{"formula": "bare Ru(0001) versus 4H-SiC(0001), with one H on each top Si atom", "case": "initial uptake of tricarbonyl(2,3-dimethylbutadiene)ruthenium with no inhibitor, precursor at 10 Pa", "xc": "transition-state theory on rev-vdW-DF2//r2SCAN+rVV10 (no better than guessing on published processes)", "remark": "this method missed its lab check on sticking probabilities; first steps on ideal surfaces, not a film's selectivity; this approach missed its lab check on selectivity; uptake on Ru(0001) may be too high", "log10 of the adsorption rate ratio Ru(0001)/H-terminated SiC at 150 °C": 20.6, "log10 of the adsorption rate ratio Ru(0001)/H-terminated SiC at 250 °C": 17.5, "log10 of the adsorption rate ratio Ru(0001)/H-terminated SiC at 350 °C": 15.3}